Calculated properties

## C54 TiSi2 [Fddd, orthorhombic], +1.2% [001] uniaxial strain
r²SCAN results
longest Ti–neighbour distance in the first coordination sphere: 2.778 Å
average lateral strain: -0.174 %